{"compound": "Nb1 S3 Se4 Te1 W3", "space_group": "Cm, No. 8", "method": "MACE-MPA-0 (machine-learned potential)", "remark": "doubtful: it includes the strain energy of another functional's geometry", "energy relative to the composition-weighted average of W4S3Se4Te and Nb4S3Se4Te in their Cm forms [meV atom⁻¹]": -0.085}